Simulation summary

- C2Ta3 [P4/mbm]: AM05 density of electronic states g(E) within roughly 0.4 eV on either side of the Fermi level 0.402 states/eV per atom
- Mg2OSc6 [Fm-3m]: MS1 density of electronic states g(E) within roughly 0.2 eV on either side of the Fermi level 0.939 states/eV per atom
- AsHf2Mg2P3 [Pm], at 1.5 GPa: DFT-PBEsol (remark: without LO-TO splitting) highest optical phonon frequency at Γ 334 cm⁻¹
- Be2Cd2HgS5 [R3m]: GAM formation energy -0.26 eV/atom
- ZnIn3AsS4 [P1]: HISS conduction-band effective mass 0.20 mₑ
- GaI5K4 [I4]: MACE-MPA-0 (machine-learned potential) elastic tensor component C44 3.92 GPa, isotropic Poisson ratio (VRH) 0.278, polycrystalline longitudinal sound velocity 2.418 km/s, polycrystalline transverse sound velocity 1.340 km/s, Debye temperature (elastic) 125.0 K
- vulcanite copper monotelluride: r2SCAN+D3(BJ) maximum first-shell bond length around tellurium 2.695 Å
- Ag2BaCdZn [F222]: DFT-r2SCAN theoretical density 7.023 g cm⁻³, average nearest-neighbor distance ⟨dNN⟩ 2.929 Å, lattice constant a 6.570 Å, b-axis lattice constant 6.573 Å, mean distance between the silver site and the 5 closest atoms 2.775 Å
- Sr2MgCu [P4mm]: OFR2 formation energy 0.07 eV/atom
- TlNbO3 (thallium niobate) [R3m]: DFT-r2SCAN conduction-band effective mass 1.14 mₑ
- Mg2PdSc [F-43m]: DFT-PBEsol mean atomic volume 18.4 Å3/atom
- CdMg2Se4Zn [I-42m]: DFT-r2SCAN conduction-band effective mass 0.17 mₑ
- Al6CuPt [P4/mmm]: WC computed energy band gap 0.00 eV
- LaTaO4 [I41/amd], on the lattice of LaVO4: DFT-HSE06 minimum optical phonon frequency ω_min at the Γ point (imaginary modes negative) -73.14 cm⁻¹
- ordered Hf0.5Ti0.5O2 [I4_1md], +3.6% uniaxial strain along [001]: DFT-HSE06 minimum optical phonon frequency ω_min at the Γ point (imaginary modes negative) -85.11 cm⁻¹
- SiTa [Immm]: DFT-r2SCAN density of electronic states g(E) within roughly 0.2 eV on either side of the Fermi level 0.170 states/eV per atom, mean magnitude of the group velocity on the Fermi surface 3.832 10⁵ m/s, unscreened plasma energy averaged over polarisation directions 2.149 eV, direction-averaged ρλ 53.12 10⁻¹⁶ Ω m²